{"compound": "wurtzite MgO", "space_group": "P63mc", "experimental value": "MgO (Fm-3m): band gap = 7.7 eV (direct, optical)", "method": "optB88-vdW", "calculated largest gap near E_F [eV]": 3.626, "calculated electronic gap between occupied and empty levels [eV]": 3.626}
{"compound": "IrCoGeSi (001) surface", "space_group": "P2₁, monoclinic", "system": "4.8 Å film", "method": "SevenNet-l3i5 (machine-learned potential)", "surface energy σ [J m⁻²]": 1.44}